Computed values

According to PBEsol (partly with r2SCAN force constants) + T-matrix and Boltzmann transport, the point defect Zn_i in cubic boron nitride (defect charge +2, carrier-phonon scattering not included) (remark: the same calculation in r2SCAN missed its lab check on dopants that give free carriers; the defect's scattering is probably a little low; from a small supercell, whose images affect the defect strongly) has a lattice thermal conductivity at room temperature for a defect concentration of 1 × 10¹⁷ cm⁻³ of 863 W m-1 K-1, a lattice thermal conductivity at room temperature for a defect concentration of 1 × 10¹⁸ cm⁻³ of 821 W m-1 K-1, a lattice thermal conductivity (LTC) with 1 × 10^19 defects/cm^3 at room temperature of 629 W m-1 K-1 and a lattice thermal conductivity κL (300 K, 1e20 defects/cm³) of 263 W m-1 K-1. According to PBE0-D3(BJ), the gas-phase reaction Li(OEt) → Li(OH) + C2H4 has an absolute wavenumber of the transition state's imaginary normal mode of 1124 cm⁻¹, a breaking C-H bond length in the transition state of 1.649 Å, a breaking O-C bond length in the transition state of 1.509 Å and an internuclear distance of the partially formed O-H bond in the activated complex of 1.097 Å.